With PET-OMat-S+D3(BJ) (machine-learned potential), we obtain for P at the Se position (site 2 of 2) in ε-InSe (1 of 16 replaced) a substitution energy of 1.5 eV.
Calculations on As at the Si position (site 1 of 5) in Ge₃Si₅ in Pm (1 of 20 replaced) with r2SCAN yield a substitution energy of 0.6 eV.